Calculated properties

We ran DFT-r2SCAN on the twinned slab bounded by two (111) twin boundaries three interplanar spacings apart in boron nitride (F4̄3m) (both interfaces combined, period 50 Å) (remark: not checked against measurements; a shift away from the gap comes only from the repetition) and found that its computed band gap narrowing is -0.015 eV, its valence band edge relative to the perfect crystal's is 0.027 eV and its conduction band edge relative to the perfect crystal's is 0.042 eV.

When the embedded four-layer slab with cubic stacking on (0001) in cadmium selenide (P6₃mc) (both interfaces combined, period 57 Å) is calculated with DFT-r2SCAN (remark: not checked against measurements), the computed band gap narrowing is 0.034 eV, the valence band edge relative to the perfect crystal's is 0.010 eV and the conduction band edge relative to the perfect crystal's is -0.023 eV.

We ran HSE06 on r2SCAN geometries on the extrinsic-type stacking fault on the (0001) plane of indium arsenide (P6₃mc) (with a periodicity of 53 Å) (remark: a shift away from the gap comes only from the repetition) and found that its computed band gap narrowing is 0.012 eV, its valence band edge relative to the perfect crystal's is -0.007 eV and its conduction band edge relative to the perfect crystal's is -0.019 eV.

We ran HSE06 on r2SCAN geometries on the I1 stacking fault on (0001) in GaN (P63mc) (under 3% compressive strain along the plane's normal, counting the work against that constant stress, repeated every 48 Å) (remark: not checked against measurements) and found that its computed band gap narrowing is 0.030 eV, its valence band edge relative to the perfect crystal's is 0.006 eV, its conduction band edge relative to the perfect crystal's is -0.023 eV and its computed band gap without the fault is 3.404 eV.

We ran HSE06 on r2SCAN geometries on the coherent twin boundary on (111) in InP (F-43m) (a rotation twin, under 3% tensile strain along the plane's normal, counting the work against that constant stress, repeated every 35 Å) (remark: not checked against measurements; a shift away from the gap comes only from the repetition) and found that its computed band gap narrowing is -0.003 eV, its valence band edge relative to the perfect crystal's is 0.005 eV and its conduction band edge relative to the perfect crystal's is 0.008 eV.

When the (0001) intrinsic stacking fault with ...ABABCBCB... stacking in aluminum nitride (P6₃mc) (3% compressive strain normal to the plane, including the work done against the constant normal stress, periodic repeat of 51 Å) is calculated with TASK on r2SCAN geometries (remark: not checked against measurements), the computed band gap narrowing is 0.348 eV, the valence band edge relative to the perfect crystal's is 0.038 eV and the conduction band edge relative to the perfect crystal's is -0.309 eV.

We ran TASK on r2SCAN geometries on the intrinsic SF on (111) in silicon carbide (F4̄3m) (3% out-of-plane tensile strain, with work against the resulting constant stress counted in the energy, periodic array with 52 Å spacing) (remark: not checked against measurements; a shift away from the gap comes only from the repetition; not converged with the faults' spacing) and found that its computed band gap narrowing is 0.018 eV, its valence band edge relative to the perfect crystal's is 0.052 eV and its conduction band edge relative to the perfect crystal's is 0.034 eV.

When the (110) APB in gallium phosphide (F4̄3m) (offset in-plane from the ideal structure, fixed normal stress giving 3% elongation along the normal, incl. work against it, fault separation d = 30 Å) is calculated with TASK on r2SCAN geometries (remark: not checked against measurements), the computed band gap narrowing is 0.510 eV, the valence band edge relative to the perfect crystal's is 0.373 eV and the conduction band edge relative to the perfect crystal's is -0.137 eV.

We ran HSE06 on r2SCAN geometries on the coherent (111) twin boundary in aluminum arsenide (F4̄3m) (rotation twin, repeat distance 36 Å along the normal) (remark: not checked against measurements; a shift away from the gap comes only from the repetition) and found that its computed band gap narrowing is -0.038 eV, its valence band edge relative to the perfect crystal's is 0.012 eV and its conduction band edge relative to the perfect crystal's is 0.050 eV.

When the coherent (111) twin boundary in zinc telluride (F4̄3m) (rotation twin, in-plane biaxial strain of −2%, repeat distance 36 Å along the normal) is calculated with TASK on r2SCAN geometries (remark: not checked against measurements; a shift away from the gap comes only from the repetition), the computed band gap narrowing is 0.000 eV, the valence band edge relative to the perfect crystal's is 0.004 eV and the conduction band edge relative to the perfect crystal's is 0.005 eV.

When the coherent (111) twin boundary in gallium antimonide (F4̄3m) (rotational twin, εxx = εyy = +2% (x, y in the twin plane), one twin every 35 Å) is calculated with TASK on r2SCAN geometries (remark: not checked against measurements; a shift away from the gap comes only from the repetition), the computed band gap narrowing is -0.005 eV, the valence band edge relative to the perfect crystal's is 0.001 eV and the conduction band edge relative to the perfect crystal's is 0.006 eV.

When the extrinsic stacking fault on (111) in C (Fd-3m) (repeated every 51 Å) is calculated with TASK on r2SCAN geometries (remark: not checked against measurements; a shift away from the gap comes only from the repetition), the computed band gap narrowing is 0.001 eV, the valence band edge relative to the perfect crystal's is 0.038 eV and the conduction band edge relative to the perfect crystal's is 0.037 eV.

We ran DFT-r2SCAN on the coherent (111) twin boundary in zinc selenide (F4̄3m) (rotation twin, repeat distance 36 Å along the normal) (remark: not checked against measurements; a shift away from the gap comes only from the repetition) and found that its computed band gap narrowing is -0.003 eV, its valence band edge relative to the perfect crystal's is 0.003 eV and its conduction band edge relative to the perfect crystal's is 0.006 eV.

When the coherent (111) twin boundary in indium antimonide (F4̄3m) (rotational twin, εxx = εyy = +2% (x, y in the twin plane), one twin every 34 Å) is calculated with HSE06 on r2SCAN geometries (remark: not checked against measurements; the cell has little or no gap), the computed band gap narrowing is 0.119 eV, the valence band edge relative to the perfect crystal's is 0.110 eV, the conduction band edge relative to the perfect crystal's is -0.009 eV and the computed band gap without the fault is 0.188 eV.

We ran TASK on r2SCAN geometries on the (0001) intrinsic stacking fault with ...ABABCBCB... stacking in zinc oxide (P6₃mc) (3% compressive strain normal to the plane, including the work done against the constant normal stress, periodic repeat of 48 Å) (remark: not checked against measurements) and found that its computed band gap narrowing is 0.046 eV, its valence band edge relative to the perfect crystal's is 0.025 eV and its conduction band edge relative to the perfect crystal's is -0.021 eV.

When the I2 stacking fault on (0001) in CdS (P63mc) (under 2% tensile biaxial strain in the plane, repeated every 46 Å) is calculated with HSE06 on r2SCAN geometries (remark: not checked against measurements), the computed band gap narrowing is 0.037 eV, the valence band edge relative to the perfect crystal's is 0.012 eV, the conduction band edge relative to the perfect crystal's is -0.024 eV and the computed band gap without the fault is 2.121 eV.